Simulation summary

rhombohedral francium ruthenium fluoride (FrRuF$_{6}$) (R$\bar{3}$m), (11$\bar{2}$0) surface, film 8.1 angstroms in thickness / GGA-PBEsol / γ$_{surf}$: 0.1 J m-2
YSi2 (P6/mmm), As substituting for Si, 1 in 24 / HSE06 hybrid DFT (remark: doubtful: it includes the strain energy of another functional's geometry) / energy of substitution: 0.0 eV
BaNiPdP4 (I-4m2) / OFR2 (remark: doubtful: it includes the strain energy of another functional's geometry) / mixing enthalpy with respect to I4/mmm BaPd$_{2}$P$_{4}$ and I4/mmm BaNi$_{2}$P$_{4}$: 14.73 meV/atom
orthorhombic barium nickel germanide (BaNiGe) (Pnma), In$_{Ge}$, 1 in every 8 substituted / r2SCAN+SOC (remark: doubtful: it includes the strain energy of another functional's geometry) / energy of substitution: 0.9 eV
Ba4In3GaBi4 (P3m1) / PET-MAD-S 1.6 (machine-learned potential) / Θ$_{D}$ (elastic): 146.9 K
tetragonal Mg-Zr-Zn compound MgZr$_{5}$Zn$_{4}$ (P4/mmm), (101) surface, film 6.5 angstroms in thickness / r2SCAN meta-GGA / work function φ: 3.9 eV
orthorhombic V-Al compound VAl$_{2}$ (Fddd) / HSE06 hybrid DFT / density of states within about 0.4 eV of the Fermi energy: 0.319 states/eV per atom
tetragonal Sr$_{2}$Pd$_{4}$P$_{3}$Sb (P$\bar{4}$m2), neutral V$_{Pd}$ (site 3 of 3), supercell of 30 atoms / vdW-DF2 / density of states within about 0.4 eV of the Fermi energy: 0.494 states/eV per atom